| Compound | System | Theory | Remark | Net spin moment (charge state +6) [μB] |
|---|---|---|---|---|
| O vacancy with 2 of its neighboring O swapped for 2 N, near the a-SiO<sub>2</sub>/a-InGaZnO<sub>4</sub> interface | 0.3 Å from interface 1 on the amorphous SiO<sub>2</sub> side | HSE06 | one site in one model; involves a charge at which two N have bonded as N2 or its anion | 0.00 |